Computed values

compound  symmetry  theory  cohesive energy by diffusion Monte Carlo [eV per atom]
SbB2O3F3  P21  diffusion Monte Carlo on cohesion (with LDA's fixed nodes)  5.40
Na2SeI6  Fddd  diffusion Monte Carlo on cohesion (with LDA's fixed nodes)  1.96
Al3BC3  P63/mmc  diffusion Monte Carlo on cohesion (with LDA's fixed nodes)  5.87
trigonal Ca₂SBr₂  P3̄m1  diffusion Monte Carlo on cohesion (with LDA's fixed nodes)  4.30
tetragonal MgBeSe₂  I4̄2d  diffusion Monte Carlo on cohesion (with LDA's fixed nodes)  3.72
trigonal Be₁₃C₅N₂  P3̄m1  diffusion Monte Carlo on cohesion (with LDA's fixed nodes)  5.05
orthorhombic K₃P₁₁  Pbcn  diffusion Monte Carlo on cohesion (with LDA's fixed nodes)  3.18